First-principles data

When gaseous Zr(SiMe3)Cl3⁻ (doublet, anion of: trichloro(trimethylsilyl)zirconium) is calculated with ωB97X-D3(BJ), the distance between Zr and Si is 2.689 angstrom, the shortest distance from the central zirconium atom to a ligand chlorine atom is 2.418 angstrom, the center-to-ligand d_max(Zr–Cl) is 2.436 angstrom, the smallest Cl–Zr–Cl valence angle is 109 deg, the maximum Cl-Zr-Cl angle is 130 deg and the smallest Cl–Zr–Si bond angle is 96 deg.